Computed values

compound	space group	functional	result
Co3C	Pnma	r²SCAN	Co root mean square displacement (1D RMSD) at 0 K 0.039 Å; C root mean square displacement (1D RMSD) at 0 K 0.060 Å
hexagonal MgO (magnesium monoxide)	P63mc, no. 186	r²SCAN	Mg root mean square displacement (1D RMSD) at 0 K 0.049 Å; O root mean square displacement (1D RMSD) at 0 K 0.054 Å
rhombohedral Sr2BN2Br	R-3m, no. 166	r²SCAN	Sr root mean square displacement (1D RMSD) at 0 K 0.044 Å; B root mean square displacement (1D RMSD) at 0 K 0.062 Å; N root mean square displacement (1D RMSD) at 0 K 0.064 Å; Br root mean square displacement (1D RMSD) at 0 K 0.050 Å
orthorhombic Zn4Pd4La3	Immm, no. 71	r²SCAN	La root mean square displacement (1D RMSD) at 0 K 0.040 Å; Pd root mean square displacement (1D RMSD) at 0 K 0.044 Å; Zn root mean square displacement (1D RMSD) at 0 K 0.050 Å
NiWO4	C2/m	r2SCAN+U	Ni root mean square displacement (1D RMSD) at 0 K 0.038 Å; W root mean square displacement (1D RMSD) at 0 K 0.027 Å; O root mean square displacement (1D RMSD) at 0 K 0.056 Å
CsCoCl3·2H2O	Pcca	r2SCAN+U	Cs root mean square displacement (1D RMSD) at 0 K 0.054 Å; Co root mean square displacement (1D RMSD) at 0 K 0.051 Å; O root mean square displacement (1D RMSD) at 0 K 0.076 Å; H root mean square displacement (1D RMSD) at 0 K 0.146 Å; Cl root mean square displacement (1D RMSD) at 0 K 0.063 Å
monoclinic zinc diarsenide	-	r²SCAN	Zn root mean square displacement (1D RMSD) at 0 K 0.047 Å; As root mean square displacement (1D RMSD) at 0 K 0.041 Å
tetragonal Mn7SiO12	I41/acd, no. 142	r2SCAN+U	Mn root mean square displacement (1D RMSD) at 0 K 0.039 Å; Si root mean square displacement (1D RMSD) at 0 K 0.039 Å; O root mean square displacement (1D RMSD) at 0 K 0.055 Å
BaPt2S4	P21/m	r²SCAN	Ba root mean square displacement (1D RMSD) at 0 K 0.044 Å; Pt root mean square displacement (1D RMSD) at 0 K 0.031 Å; S root mean square displacement (1D RMSD) at 0 K 0.050 Å
Zn4TeSe2S	I-42m	r²SCAN	Zn root mean square displacement (1D RMSD) at 0 K 0.048 Å; Te root mean square displacement (1D RMSD) at 0 K 0.038 Å; Se root mean square displacement (1D RMSD) at 0 K 0.042 Å; S root mean square displacement (1D RMSD) at 0 K 0.050 Å
rhombohedral MnSiB2O6	R-3, no. 148	r2SCAN+U	Mn root mean square displacement (1D RMSD) at 0 K 0.043 Å; Si root mean square displacement (1D RMSD) at 0 K 0.039 Å; B root mean square displacement (1D RMSD) at 0 K 0.049 Å; O root mean square displacement (1D RMSD) at 0 K 0.050 Å
cubic CdPo (cadmium polonide)	F-43m, no. 216	r2SCAN+rVV10	Cd root mean square displacement (1D RMSD) at 0 K 0.052 Å; Po root mean square displacement (1D RMSD) at 0 K 0.042 Å